Compound & Space group & System & Method & Remark & Result \\
\hline
scheelite-type calcium molybdate & No. 88 & (001) face, 5.7 Å film & HSE06@PBE & - & ionization potential 8.52 eV \\
Ta₂PtAl₃ & No. 194 & - & r2SCAN & - & R at 589 nm 49.20 %; refractive index at 589 nm 3.304; imaginary refractive index (589 nm) 2.737; refractive index at 193 nm 2.137; imaginary refractive index (193 nm) 2.268 \\
Ga₂PAs & No. 11 & (010) face, 5.9 Å film & PBEsol & doubtful & WF 4.84 eV \\
Rb₂KAt₃ & No. 164 & (11-20) face, 7.8 Å film & HSE06 & - & average nearest-neighbor distance 3.676 Å; geometric slab thickness excluding atomic radii 5.405 Å; minimum distance between any two atoms 3.566 Å \\
Co₆Al₇Ga & No. 6 & - & HSE06 & doubtful: it includes the strain energy of another functional's geometry & energy relative to the composition-weighted average of Co₃Ga₄ and Co₃Al₄ in their R-3m forms -7.858 meV atom⁻¹ \\
TiZnGa & - & (11-20) film, about 8 Å thick & HSE06 & - & WF 4.65 eV \\
Zr6Zn5In & Immm & (001) surface, 19.6 Å film & r2SCAN & - & average nearest-neighbor distance 2.882 Å; geometric slab thickness excluding atomic radii 18.22 Å; minimum distance between any two atoms 2.826 Å \\
Li2NbF6 & P-31m & (10-10) surface, 4.3 Å film & r2SCAN & - & average nearest-neighbor distance 1.921 Å; geometric slab thickness excluding atomic radii 2.761 Å; minimum distance between any two atoms 1.872 Å \\
Ti2RuFe2IrZnGa & I212121 & - & LDA & - & net spin moment 0.19 μB per atom \\
CaWO4 & I41/a & (101) surface, 14.2 Å film & HISS & - & electron affinity 1.27 eV \\
Ni5Zn2As & I4/mmm & (100) surface, 3.6 Å film & r²SCAN+rVV10 & - & DOS within ~0.2 eV of E_F 1.051 states/eV per atom \\
Al₈As₇Sb & No. 25 & - & PBEsol & - & calculated largest energy gap near the Fermi level 0.915 eV; calculated HOMO-LUMO gap 0.915 eV \\
La₄AgIn & No. 123 & - & OFR2 & doubtful: it includes the strain energy of another functional's geometry & formation energy per atom -0.24 eV per atom \\
HfRuSi & No. 62 & - & WC & doubtful: it includes the strain energy of another functional's geometry & formation energy per atom -0.93 eV per atom \\
Ag₇Cu & No. 225 & point defect Zn_Cu, 1 in 4 & r2SCAN & - & DOS within ~0.4 eV of E_F 0.261 states/eV per atom \\
Pd₁₂Au₃Bi & No. 123 & point defect V_Au⁰ (site 1 of 2), 32-atom cell & r2SCAN & - & average outward movement of the atoms coordinating the defect site -0.060 Å; maximum atomic displacement in the host lattice 0.096 Å \\
Zr₂CrN₃ & No. 71 & (001) face, 9.3 Å film & PBEsol+DMFT & - & calculated VBM–CBM gap 0.00 eV \\
HfSnSe₂Te₂ & No. 12 & - & PBEsol & - & DOS within ~0.2 eV of E_F 0.419 states/eV per atom \\
MgCd₂Zn₄Te₇ & No. 160 & point defect Oᵢ⁰, 42-atom cell & r²SCAN+rVV10 & - & calculated largest energy gap near the Fermi level 1.360 eV; calculated HOMO-LUMO gap 1.360 eV \\
Ta₂NbWC₂ & No. 156 & (11-20) face, 6.2 Å film & r2SCAN & - & WF 3.63 eV \\
Li₂CaMgCl₆ & No. 146 & point defect Ag_Mg, 1 in 4 & PBEsol+D3(BJ) & doubtful: it includes the strain energy of another functional's geometry & energy of substitution 5.31 eV \\
LaPdGa₅ & No. 123 & point defect V_Pd⁰, 28-atom cell & PBEsol & - & DOS within ~0.4 eV of E_F 0.434 states/eV per atom \\
strontium gallate (SrGa₂O₄) & No. 227 & - & MACE-MPA-0 (machine-learned potential) & - & modulus of rigidity (Hill average) 28.90 GPa; VRH-averaged elastic modulus E 80.38 GPa; elastic stiffness constant C11 133.1 GPa; elastic stiffness constant C12 117.2 GPa; elastic stiffness constant C44 63.09 GPa; Γ-point frequency of the computational cell's topmost phonon branch 654.8 cm-1 \\
majindeite (Mg₂Mo₃O₈) & - & point defect Si_O (next to 2 Mg and 2 Mo), 1 in 16 & PBEsol & doubtful: the cells may differ in a second way, such as a distortion that only some of them made, so their differences needn't come from the stated change & energy of substitution 4.41 eV \\